Calculated properties

monoclinic ordered Zn0.25Cd0.75S [Cm, monoclinic], P1 order with 46% unlike pairs by DFT (r2SCAN) -> formation energy -0.83 eV/atom
monoclinic GaB4P5 [Cm, monoclinic], +2.4% biaxial strain in the (001) plane, other dimensions held by DFT (PBEsol) -> hole mass (harmonic mean over directions) 0.313 m_e, energy relative to the unstrained cell 15.99 meV/atom, mean in-plane stress, positive in tension 7.931 GPa
rhombohedral SeICl [R-3, rhombohedral] by r2SCAN+rVV10 -> hole mass (harmonic mean over directions) 0.783 m_e
CoSO4 [Cmcm], +2.4% biaxial strain in the (100) plane, other dimensions held by DFT (PBE) -> largest spin moment on one atom 2.510 μB, energy relative to the unstrained cell 4.640 meV/atom, mean in-plane stress, positive in tension 2.715 GPa; vs observed: unstrained CoSO4 (α, Cmcm): ordered moment = 3.3 μB (for Co, 4.2 K)
monoclinic ordered In0.25Al0.75N [Cm, monoclinic] by DFT (r2SCAN) -> calculated band gap 2.77 eV
rhombohedral MnCrTi2O6 [R3, rhombohedral] by DFT (PBEsol) (remark: not the ground state) -> net magnetic moment 0.70 μB/atom
BN, 2D slab by PBE0@PBE -> electron affinity 0.69 eV
trigonal ordered NbS0.5Se1.5 [P3m1, trigonal] by PBE+D3(BJ) -> density of states within about 0.2 eV of the Fermi level 0.913 states/eV per atom